DFT results

AM05 run on LaAlSe2 in Cm, #8, under 1.5 GPa finished: volume = 24 Å³ per atom
MACE-MPA-0 (machine-learned potential) run on ScHfYTi5 in Amm2, #38 finished: volume = 20 Å³ per atom